Simulation summary

r2SCAN meta-GGA predicts that Hf-site In near the a-HfO2/a-In3GaZn2O8 interface (0.7 Å from interface 2 in a-HfO2, coordinated by 8 O) (remark: one site in one model; a metastable level in HSE06; the glass itself may hold the carrier; includes a wider rearrangement of the stack; involves a charge at which the stack's own anions bond to each other; the same calculation in HSE06 missed its lab check) has a (+1/0) charge transition level above the VBM of amorphous In3GaZn2O8 of 0.02 eV.
r2SCAN meta-GGA gives O-site N near the a-Al2O3/a-In3GaZn2O8 interface (mixed Ga/In/Zn coordination (1/1/2), 6.9 Å inside a-In3GaZn2O8 from interface 1) (remark: one site in one model; a metastable level in HSE06; the glass itself may hold the carrier; includes a wider rearrangement of the stack; not converged with the cell's size; the same calculation in HSE06 missed its lab check) a (+3/+2) charge transition level above the VBM of amorphous In3GaZn2O8 of 0.94 eV, a (+2/+1) charge transition level above the VBM of amorphous In3GaZn2O8 of 1.05 eV and a (+1/0) charge transition level above the VBM of amorphous In3GaZn2O8 of 0.85 eV.